| Compound | System | Theory | Remark | Lower limit on log10 of the uptake rate on Cl-terminated Si normalized to that on SiO₂ at 400 °C | Lower limit on log10 of the uptake rate on Cl-terminated Si normalized to that on SiO₂ at 500 °C | Lower limit on log10 of the uptake rate on Cl-terminated Si normalized to that on SiO₂ at 600 °C | Upper limit at 400 °C of log10(uptake rate on Cl-terminated Si / uptake rate on SiO₂) | Upper limit at 500 °C of log10(uptake rate on Cl-terminated Si / uptake rate on SiO₂) | Upper limit at 600 °C of log10(uptake rate on Cl-terminated Si / uptake rate on SiO₂) |
|---|---|---|---|---|---|---|---|---|---|
| Si(100)-(2×1):Cl with one Cl per dimer atom versus amorphous SiO₂ with 4.1 OH nm⁻² | initial uptake of GeH4 with no inhibitor, precursor pressure at the surface 10 Pa | transition-state theory on rev-vdW-DF2//r2SCAN+rVV10 (no better than guessing on published processes) | this method missed its lab check on sticking probabilities; first steps on ideal surfaces, not a film's selectivity; one patch of a glass that a learned potential made; the limits are for a further step that takes 1 s or no time; the reference surface relaxed to a lower form; the slab has a lower form; this approach missed its lab check on selectivity; uptake on Cl-terminated Si is rough | -6.4 | -7.2 | -7.8 | -0.4 | -0.2 | -0.1 |